Calculated properties

Q: What does HSE06 give for Pd2P4S5O7 in P1 (remark: doubtful: the cell and its end members may not have kept one structure)?
A: The energy of mixing from PdP2O6 and PdP2S6 in the Pmna structure is 5.852 meV/atom.